{"compound": "Cr2TeS2", "space_group": "No. 2", "method": "r²SCAN", "formation enthalpy [eV atom⁻¹]": -0.79}
{"compound": "CuVO3", "space_group": "Pnma", "method": "r2SCAN+rVV10", "calculated direct band gap [eV]": 0.44}
{"compound": "GdPtIn", "space_group": "Pnma", "method": "r²SCAN", "formation enthalpy [eV atom⁻¹]": -1.06}
{"compound": "TiSnS3", "space_group": "No. 62", "method": "r2SCAN+rVV10", "mass per unit volume [g/cm^3]": 4.06, "energy above the convex hull of competing phases [meV/atom]": -1, "cohesive energy E_c [eV atom⁻¹]": 4.64}
{"compound": "Ag2ReI6", "space_group": "P-62m", "method": "r2SCAN+rVV10", "V/N [Å³ per atom]": 33.1}
{"compound": "MnPd3S4", "space_group": "No. 218", "method": "r²SCAN", "largest site-resolved magnetic moment [μ_B]": 4.12, "magnetic polarization J [T]": 0.00, "magnitude of the spin polarisation P at the Fermi energy [%]": 0.0, "energy of the lowest non-ferromagnetic order relative to the ferromagnetic state [meV per magnetic atom]": -45}
{"compound": "Be3BN3", "space_group": "P63/mmc", "method": "r²SCAN", "mass per unit volume [g/cm^3]": 2.48, "energy above the convex hull of competing phases [meV/atom]": 178, "cohesive energy E_c [eV atom⁻¹]": 5.65}
{"compound": "AgSbP2Se6", "space_group": "P-31c", "system": "no spin", "method": "r²SCAN", "formation enthalpy [eV atom⁻¹]": -0.20}
{"compound": "CsBO2", "space_group": "No. 36", "method": "HSE", "calculated direct band gap [eV]": 5.57}
{"compound": "CoFeVO5", "space_group": "C2/m", "method": "r2SCAN+U", "V/N [Å³ per atom]": 13.1}
{"compound": "UB", "space_group": "No. 166", "method": "r²SCAN", "mass per unit volume [g/cm^3]": 13.85, "energy above the convex hull of competing phases [meV/atom]": 123, "cohesive energy E_c [eV atom⁻¹]": 6.15, "electronic DOS g(E_F) [per eV per atom]": 0.79}
{"compound": "ThNiC", "space_group": "No. 131", "method": "r²SCAN", "mass per unit volume [g/cm^3]": 10.05, "cohesive energy E_c [eV atom⁻¹]": 6.46, "electronic DOS g(E_F) [per eV per atom]": 0.679}